Computed values

| formula | case | functional | remark | result |
|---|---|---|---|---|
| a-InGaZnO4 (low density, 5.24 g/cc) | O atom (bonded to 1 In, 1 Ga and 1 Zn; 3.79 Å from the defect) at an O vacancy holding one H (charge -1; as H on metal; the missing O was bonded to 2 In and 2 Zn; nearest metals Zn at 2.1 Å, In at 2.2 Å, In at 2.3 Å, Zn at 2.3 Å and Ga at 3.4 Å) | HSE06 on r²SCAN geometries | such values missed their lab check; a learned potential made the glass; it may ionize in a larger cell; metals trap two of the electrons, and in HSE06 such forms are almost never as stable as charge +1 | oxygen-17 quadrupolar coupling C_Q 5.05 MHz |
| α-cristobalite SiO2(101) surface with 4.9 single silanol groups per nm² | band of the Si-O stretch of OH bonded to Si (mixed with the bend of OH bonded to Si; motion of the slab's own bonds; 3 modes per cell) at the reacting site before the step O-H* + SiPh(OMe)3 → O-SiPh(OMe)2* + MeOH, 1.6 nm² surface cell | rev-vdW-DF2 | - | d_avg of the bonds involved in the stretching mode 1.644 angstrom |